{"formula": "bulk α-PbO2-type (Pbcn) SnO2", "xc": "LDA on r2SCAN+rVV10 geometries", "remark": "not checked against measurements", "energy relative to the bulk rutile (P42/mnm) phase [meV per cation]": 36.8}
{"formula": "H-covered Si(001)-2×1, strained by −3.0% in its plane", "case": "reaction Ge2H6(g) + H* → GeH3* + GeH4(g) (exchange with a surface group; the two bonds swap partners) at a surface Si atom, 2.22 nm² cell", "xc": "ωB97M-V//r2SCAN+rVV10", "remark": "not checked against measurements; a lower path may exist", "activation barrier (from the adsorbed state) [eV]": 3.15, "transition-state energy (relative to the separated reactants) [eV]": 2.72, "reverse barrier (from the adsorbed products) [eV]": 3.12, "overall barrier (largest rise from any state to a later one, desorption included) [eV]": 3.15}
{"formula": "alpha-quartz O2Si", "sg": "P3_221, no. 154", "case": "migration of the Ga interstitial, path: the lowest for long-range travel along one line, charge +3", "xc": "r2SCAN meta-GGA", "remark": "a rival form or path lies close; not checked against measurements", "migration volume (positive if pressure raises the barrier) [Å³]": -3.6, "slope of the migration barrier with tensile biaxial strain in the (001) plane [meV/%]": -15, "slope of the migration barrier with tensile strain under uniaxial stress along [100] (minimum over orientations) [meV/%]": -26, "slope of the migration barrier with tensile strain under uniaxial stress along [100] (maximum over orientations) [meV/%]": 29}
{"formula": "substrate-free film comprising 5 (111) cation planes of the cubic HfO2 crystal (P-43m)", "case": "H2O coverage of 2 per 44 Å² on each side", "xc": "LDA on r2SCAN+rVV10 geometries", "remark": "not checked against measurements", "energy of the crystal that it was cut from relative to the bulk monoclinic (P21/c) phase [meV per cation]": 127.7}
{"formula": "GaInO4Zn", "sg": "P2/m, no. 10", "case": "O self-interstitial complexed with an Al atom occupying a Ga lattice site, Ga and Zn ordered in rows, charge +1, spin 1/2, about Cs symmetry, nucleus: In with 6 O at 2.13 to 2.36 Å, 2.36 Å from the atom with the most spin", "xc": "PBEsol on HSE06 geometries", "remark": "the isotropic part lacks core polarization", "isotropic ¹¹⁵In hyperfine coupling a [MHz]": -17.1, "axial ¹¹⁵In hyperfine coupling b (A∥ = a + 2b) [MHz]": -0.58}
{"formula": "Ru(0001), with a quarter layer of O in hcp hollows (2×2)", "case": "C atom (in C3H9Si; bonded to 3 H and Si; one of 3 alike) of reacted SiHMe3 (split into C3H9Si (on O) and H (on Ru)), coverage 0.99 per nm²", "xc": "r2SCAN on r2SCAN+rVV10 geometries", "remark": "other products may be lower", "Bader charge of C (ground state) [e]": -0.81}
{"formula": "fourth intermediate in the aqueous cleavage of the Si-N bond of Si(NH2)2F-NHSiH3 (a cluster model of silicon nitride) by acid hydrolysis with H3O⁺", "case": "3 further explicit waters, etchant at 1 mol/L, associative path; at this point: adduct", "xc": "ωB97M-V/SMD//B3LYP-D4", "Si-N Wiberg bond order (bond to the leaving group)": 0.68, "intrinsic atomic orbital charge on the central Si [e]": 1.81, "intrinsic atomic orbital charge on the leaving N [e]": -1.20}
{"formula": "clean C54-TiSi2(001)", "case": "Si atom (bonded to 4 Cl) of intact adsorbed SiCl4, adsorbed at an areal density of 0.64/nm²", "xc": "RPBE ΔSCF on r2SCAN+rVV10 geometries", "remark": "not checked against measurements; the thin slab distorts; the surface is metastable, as it has a lower form; at best metastable, as a reacted form is lower", "core-level Si 2p3/2 binding-energy shift (relative to Si bonded to 4 Cl in gaseous SiCl4, after adding the adsorbate-free surface's work function) [eV]": -3.08}
{"formula": "wurtzite GaN", "sg": "P63mc", "case": "Ge on Ga's site next to a vacancy of Ga, charge +1, spin 3/2, about C1 symmetry, nucleus: N with 3 Ga at 1.93 to 1.94 Å, with the most spin", "xc": "r2SCAN on HSE06 geometries", "remark": "the ground state is unsure; in a test radical the isotropic part was over 25% off the all-electron value", "isotropic ¹⁴N hyperfine coupling a [MHz]": 19.9, "axial ¹⁴N hyperfine coupling b (A∥ = a + 2b) [MHz]": 12.6}
{"formula": "otherwise hydrogen-covered silicon (001)-(2×1) surface with a germanium top layer", "case": "reaction Cl* + H* → HCl(g) (recombinative desorption; both atoms leave one Ge atom) with both atoms from the first of two neighbouring top atoms that aren't dimerised (GeH-Cl and GeH-H), 2.36 nm² simulation cell", "xc": "transition-state theory on ωB97M-V//r2SCAN+rVV10", "remark": "r2SCAN+rVV10 missed its lab check on barriers", "log10 of the rate constant of crossing the barrier in s⁻¹ (400 °C)": -1.9, "log10 of the rate constant of crossing the barrier in s⁻¹ (600 °C)": 1.7, "log10 of the rate constant of crossing the barrier in s⁻¹ (800 °C)": 4.0, "log10 of the rate constant of crossing the barrier in s⁻¹ (1000 °C)": 5.6}
{"formula": "NiSi", "sg": "Pnma, no. 62", "case": "Si vacancy hopping, self-diffusion, directions indexed in the cell with b the shortest and c the longest axis", "xc": "RPBE on r2SCAN geometries", "remark": "not checked against measurements; activation energies built on it missed their lab check", "migration barrier (along [010]) [eV]": 1.25, "upper bound on the migration barrier (in all three dimensions) [eV]": 1.40}
{"formula": "N-site Al substitutional in a freestanding hexagonal BN sheet", "xc": "HSE06 hybrid DFT", "remark": "the same atoms are lower as another defect; such sites, shapes and spins missed their lab check", "net spin moment (charge -1) [μB]": 1, "distance from the Al atom to its nearest neighbour, B (charge -1) [Å]": 2.09, "Bader charge of the Al atom (charge -1) [e]": 1.12}
{"formula": "gaseous SnMeI", "case": "name: iodo(methyl)tin", "xc": "binary-encounter-Bethe (BEB) theory on Hartree-Fock orbitals with an ωB97M-V threshold", "remark": "not checked against measurements", "total electron-impact ionization cross section at 10 eV [Å²]": 0.457, "total electron-impact ionization cross section at 12 eV [Å²]": 2.00, "total electron-impact ionization cross section at 15 eV [Å²]": 4.21, "total electron-impact ionization cross section at 20 eV [Å²]": 7.47, "total electron-impact ionization cross section at 30 eV [Å²]": 11.0, "total electron-impact ionization cross section at 50 eV [Å²]": 13.0}
{"formula": "Al2Cu", "sg": "I4/mcm, no. 140", "case": "unsupported 0.71-nm-thick nanosheet with (110) faces, made, 7-atomic-layer slab, Al-terminated on both sides, unrelaxed spacing of 0.77 Å to the subsurface Cu layer", "xc": "PBEsol on rescaled r2SCAN geometries", "remark": "not checked against measurements", "excess energy over the bulk crystal (0 K, surplus atoms referred to Cu metal) [eV/atom]": 0.281, "excess energy per nominal surface area (0 K, surplus atoms referred to Cu metal) [J/m²]": 1.10}
{"formula": "non-crystalline In–Ga–Zn oxide with [In]:[Ga]:[Zn] = 1:2:1", "case": "O atom (bonded to 1 In and 2 Ga; 3.59 Å from the defect) at an O vacancy holding one H (charge +1; as H on metal; the missing O was bonded to 1 Ga and 3 Zn; nearest metals Zn at 1.7 Å, Zn at 1.9 Å, Zn at 2.1 Å, Ga at 2.7 Å and In at 3.5 Å)", "xc": "r2SCAN meta-GGA", "remark": "not checked against measurements; a learned potential made the glass; without the cell's charged background, about 0.2 eV higher per unit of positive charge; with the core hole its sign may differ", "initial-state O 1s binding-energy shift (relative to its element's mean in the defect-free film) [eV]": -0.20, "initial-state O 1s binding-energy shift (relative to the same atom without the defect) [eV]": 0.09}
{"formula": "t-phase ZrO2 (P42/nmc) with 18.8% Sm (cation-site basis) and 4.69% compensating O vacancies (O-site basis)", "case": "zero stress, one Zr26Sm6O61 special quasirandom structure (SQS)", "xc": "DFT (PBEsol)", "remark": "not checked against measurements; the tetragonal cell is distorted, and is tetragonal only on average; nearer to cubic than to tetragonal", "shortest edge of the pseudocubic cell [Å]": 5.149, "middle edge of the pseudocubic cell [Å]": 5.157, "longest edge of the pseudocubic cell [Å]": 5.160}